{"compound": "Al1 O4 V1", "space_group": "No. 12", "method": "r2SCAN+rVV10", "magnetization M [μB per atom]": 0.0}
{"compound": "Cs2Cd3OS3", "space_group": "C2", "method": "r2SCANh", "magnetization M [μB per atom]": 0.0}
{"compound": "Ca2 Cr1 O12 Tc2", "space_group": "No. 15", "method": "r²SCAN", "magnetization M [μB per atom]": 0.0}
{"compound": "Ba3 In1 Sb3", "space_group": "No. 64", "method": "r2SCAN+rVV10", "magnetization M [μB per atom]": 0.0}
{"compound": "Ag7 F4 Pd1", "space_group": "No. 156", "method": "r²SCAN", "magnetization M [μB per atom]": 0.0}
{"compound": "B3 Na1 Sn1", "space_group": "No. 166", "method": "r²SCAN", "magnetization M [μB per atom]": 0.0}
{"compound": "Ce3 O8 Th1", "space_group": "No. 221", "method": "r²SCAN", "magnetization M [μB per atom]": 0.0}
{"compound": "B2 Ba1 Bi1 Na1 O6", "space_group": "No. 2", "method": "r2SCAN+rVV10", "magnetization M [μB per atom]": 0.0}
{"compound": "Ba1 Ir1 K2 O4", "space_group": "No. 119", "method": "r²SCAN", "magnetization M [μB per atom]": 0.0}
{"compound": "Al1 Cu2 Sr2", "space_group": "No. 71", "method": "r²SCAN", "magnetization M [μB per atom]": 0.0}
{"compound": "B1 C1 Hf2", "space_group": "No. 63", "method": "r²SCAN", "magnetization M [μB per atom]": 0.0}
{"compound": "Al1 C1 Fe1 Mn2", "space_group": "No. 123", "method": "r²SCAN", "magnetization M [μB per atom]": 0.0}
{"compound": "cubic SrNbO3", "method": "r2SCAN+rVV10", "magnetization M [μB per atom]": 0.0}
{"compound": "HgSc2Hf2N3", "space_group": "P63/mmc", "method": "LDA", "magnetization M [μB per atom]": 0.0}
{"compound": "Ba9 O2 Pd6", "space_group": "No. 189", "method": "r²SCAN", "magnetization M [μB per atom]": 0.0}
{"compound": "Ca4 Ge2 S3", "space_group": "No. 164", "method": "r2SCAN+rVV10", "magnetization M [μB per atom]": 0.0}